Calculated properties

ZrTiO4 (Pmc21), (110) surface, 3.6 Å film | GGA-PBE | avg. NN distance r_NN: 1.886 Å | film thickness measured between the outermost atomic centers: 2.528 Å | minimum interatomic distance: 1.844 Å
bcc Fe(110) surface, 13.8 Å film | GGA-PBEsol | avg. NN distance r_NN: 2.418 Å | film thickness measured between the outermost atomic centers: 11.85 Å | minimum interatomic distance: 2.417 Å
tetragonal Ni₂YB₂C(100) surface (I4/mmm), 7.1 Å film | GGA-PBE | avg. NN distance r_NN: 1.835 Å | film thickness measured between the outermost atomic centers: 5.510 Å | minimum interatomic distance: 1.458 Å
monoclinic ordered TiSi₀.₅Ge₁.₅(100) surface (C2), 4.3 Å film | GGA-PBE | avg. NN distance r_NN: 2.577 Å | film thickness measured between the outermost atomic centers: 3.026 Å | minimum interatomic distance: 2.565 Å
rhombohedral AlAgTe₂(112̄0) surface (R3̄m), 8.2 Å film | GGA-PBE | avg. NN distance r_NN: 2.638 Å | film thickness measured between the outermost atomic centers: 10.84 Å | minimum interatomic distance: 2.629 Å
tetragonal ordered Hf₀.₅Ti₀.₅N(110) surface (P4/mmm), 8.8 Å film | GGA-PBEsol | avg. NN distance r_NN: 2.108 Å | film thickness measured between the outermost atomic centers: 6.718 Å | minimum interatomic distance: 2.007 Å
hexagonal Ga₂InTl₃C₃(101̄0) surface (P6̄2m), 16.0 Å film | GGA-PBEsol | avg. NN distance r_NN: 2.346 Å | film thickness measured between the outermost atomic centers: 16.06 Å | minimum interatomic distance: 1.922 Å
rhombohedral Mg₂Li(101̄0) surface (R32), 7.9 Å film | GGA-PBE | avg. NN distance r_NN: 3.049 Å | film thickness measured between the outermost atomic centers: 6.523 Å | minimum interatomic distance: 2.999 Å
monoclinic ordered Hf₀.₅Ti₀.₅O₂(001) surface (P2/c), 10.1 Å film | GGA-PBEsol | avg. NN distance r_NN: 1.936 Å | film thickness measured between the outermost atomic centers: 8.543 Å | minimum interatomic distance: 1.849 Å
rhombohedral AlScO₃(112̄0) surface (R3c), 7.7 Å film | GGA-PBE | avg. NN distance r_NN: 1.887 Å | film thickness measured between the outermost atomic centers: 6.714 Å | minimum interatomic distance: 1.811 Å
orthorhombic NaKTe(001) surface (Pnma), 18.5 Å film | r²SCAN | avg. NN distance r_NN: 3.208 Å | film thickness measured between the outermost atomic centers: 17.12 Å | minimum interatomic distance: 2.987 Å
orthorhombic CaSrSi(010) surface (Pnma), 4.9 Å film | GGA-PBEsol | avg. NN distance r_NN: 2.929 Å | film thickness measured between the outermost atomic centers: 2.998 Å | minimum interatomic distance: 2.878 Å